In3Al2P3As2 in Cm by PBE+D3(BJ) (remark: doubtful: it includes the strain energy of another functional's geometry) -> E_f -0.31 eV/atom
Na8HfO6 in R-3, rhombohedral by PBEsol -> E_f -1.77 eV/atom
Ga3PAs2 in Imm2, orthorhombic by PET-OMat-S (machine-learned potential) -> E_f -0.36 eV/atom
ordered MoS1.25Se0.75 in Pm, monoclinic by PET-MAD-S 1.6+D3(BJ) (machine-learned potential) -> E_f -0.94 eV/atom
FeTeO4F in C2/c by r2SCAN (remark: not the ground state) -> E_f -1.30 eV/atom
ordered LiMg0.25Hg0.75 in Im-3m, cubic by PBE -> E_f -0.31 eV/atom
ScSb3Se2Te4 in Pm, monoclinic, two-dimensional crystal, 1L by PET-MAD-S 1.6+D3(BJ) (machine-learned potential) -> E_f -0.50 eV/atom
CoAs (cobalt arsenide) in Pnma, orthorhombic by MACE-MPA-0 (machine-learned potential) -> E_f -0.30 eV/atom; vs experimental value: formation enthalpy = -13.6 kcal/mol (CoP type, 298 K)
La2ScAlO6 in R-3 by vdW-DF-C09 -> E_f -3.76 eV/atom
NaBiZrTiO6 in Cm by PBE -> E_f -2.45 eV/atom
Ta2NbN3 in P-62c, hexagonal by r2SCAN (remark: doubtful: it includes the strain energy of another functional's geometry) -> E_f -1.38 eV/atom
MgGeO3 (magnesium metagermanate) in C2/m, monoclinic by WC (remark: doubtful: it includes the strain energy of another functional's geometry) -> E_f -2.18 eV/atom; vs experimental value: MgGeO3 (phase not stated): formation enthalpy = -1208.3 kJ/mol (298 K)